* Sr2Cu (I4/mcm), (100) surface, 11.4 Å film: HSE DOS near E<sub>F</sub> (about ±0.2 eV) 0.688 states/eV per atom
* In3Te2 (R-3m): GGA-PBEsol DOS near E<sub>F</sub> (about ±0.2 eV) 0.339 states/eV per atom, G<sub>VRH</sub> 19.34 GPa, aggregate Young's modulus Y (VRH) 49.39 GPa, elastic stiffness c11 61.01 GPa, elastic stiffness c12 23.18 GPa, elastic stiffness c13 27.00 GPa
* Hf4Fe (I4/m): r2SCAN+rVV10 DOS near E<sub>F</sub> (about ±0.2 eV) 0.951 states/eV per atom, DOS spin polarization near E<sub>F</sub> 1.66 %, maximum site-projected spin moment 1.282 μ_B
* BaPb<sub>3</sub> intermetallic (R-3m), (0001) slab, 5.7 Å thick: optB88-vdW DOS near E<sub>F</sub> (about ±0.2 eV) 0.521 states/eV per atom
* orthorhombic YPdAl (001) surface, 11.5 Å thick: r2SCAN+D3(BJ)-ATM DOS near E<sub>F</sub> (about ±0.2 eV) 0.648 states/eV per atom
* lanthanum rhodium germanide LaRhGe (P6<sub>3</sub>/mmc), (11-20) slab, 4.2 Å thick: GGA-PBEsol DOS near E<sub>F</sub> (about ±0.2 eV) 0.806 states/eV per atom
* InSnBi intermetallic (P3m1): r2SCAN+SOC DOS near E<sub>F</sub> (about ±0.2 eV) 0.506 states/eV per atom, average Fermi velocity 10.49 10⁵ m/s
* LaIrSbO (P4/nmm), (100) surface, 6.3 Å film: vdW-DF-C09 DOS near E<sub>F</sub> (about ±0.2 eV) 0.522 states/eV per atom
* Pt3Cu4 (R3m), (11-20) surface, 5.3 Å film: r²SCAN DOS near E<sub>F</sub> (about ±0.2 eV) 0.738 states/eV per atom
* YSc<sub>2</sub>Al intermetallic (P4mm), (110) slab, 11.7 Å thick: HSE DOS near E<sub>F</sub> (about ±0.2 eV) 0.884 states/eV per atom
* barium palladium zinc antimonide BaPdZnSb<sub>2</sub> (P4/nmm), (110) slab, 4.8 Å thick: r²SCAN (remark: doubtful) DOS near E<sub>F</sub> (about ±0.2 eV) 0.681 states/eV per atom
* Sc<sub>3</sub>CoCu<sub>2</sub> intermetallic (Cmmm), (010) slab, 6.7 Å thick: r²SCAN DOS near E<sub>F</sub> (about ±0.2 eV) 0.584 states/eV per atom
* Mg3Zr4 (P63/m), (0001) surface, 12.4 Å film: rev-vdW-DF2 DOS near E<sub>F</sub> (about ±0.2 eV) 1.082 states/eV per atom
* CaLa intermetallic (P4/nmm), (110) slab, 7.9 Å thick: GGA-PBEsol DOS near E<sub>F</sub> (about ±0.2 eV) 1.442 states/eV per atom
* CaNi2Ga2, (100) film, about 8 Å thick, with Sr for the outermost Ca: HSE DOS near E<sub>F</sub> (about ±0.2 eV) 0.450 states/eV per atom
* barium silver antimonide BaAg<sub>3</sub>Sb<sub>2</sub> (C2/m), (110) slab, 13.2 Å thick: LDA DOS near E<sub>F</sub> (about ±0.2 eV) 0.218 states/eV per atom
* W2IrPt (P4/mmm): HSE DOS near E<sub>F</sub> (about ±0.2 eV) 0.447 states/eV per atom, average Fermi velocity 5.788 10⁵ m/s
* chromium cobalt boride CrCoB (Fmmm), (110) slab, 7.1 Å thick: r²SCAN (remark: doubtful) DOS near E<sub>F</sub> (about ±0.2 eV) 0.641 states/eV per atom, DOS spin polarization near E<sub>F</sub> 2.56 %
* PdNiSn intermetallic, (010)-oriented film, thickness ≈ 9 Å, indices referred to the ordered cell: r²SCAN DOS near E<sub>F</sub> (about ±0.2 eV) 0.563 states/eV per atom
* CaLaYAg (P4mm): r2SCAN+D3(BJ)-ATM DOS near E<sub>F</sub> (about ±0.2 eV) 1.239 states/eV per atom
* Sr<sub>2</sub>CaMg<sub>3</sub> intermetallic, (110)-oriented film, thickness ≈ 9 Å, indices referred to the ordered cell, Y substituted for the outermost Ca: HISS+SOC DOS near E<sub>F</sub> (about ±0.2 eV) 0.931 states/eV per atom
* tantalum aluminum boride TaAlB (Cmcm), (100) slab, 9.9 Å thick: HSE DOS near E<sub>F</sub> (about ±0.2 eV) 0.441 states/eV per atom
* Mn4Co3Ni (I4/mmm), (100) surface, 10.0 Å film: HSE12 (remark: doubtful: the cells may be in different spin or electronic states, so their differences needn't come from the stated change) DOS near E<sub>F</sub> (about ±0.2 eV) 0.149 states/eV per atom, DOS spin polarization near E<sub>F</sub> 24.79 %
* zirconium gallium selenide ZrGaSe (P4/nmm), (100) slab, 7.3 Å thick: LDA (remark: doubtful) DOS near E<sub>F</sub> (about ±0.2 eV) 0.532 states/eV per atom